* Cl-saturated (2×1) dimer surface of Si(100), one Cl per dimer atom, after 6.8 nm⁻² of Cl→F exchange, one impact of a neutral 25 eV Ar atom, straight down the normal, aimed 1.31 Å off the Si atom sitting 2.5 Å below the top and 0.63 Å off the Si atom sitting 3.8 Å below the top, slab at 0 K, depth measured downward from the host's highest atom, negative above: r²SCAN molecular dynamics (remark: one trajectory, not a mean) kinetic energy of the projectile (at 541.1 fs) 0.09 eV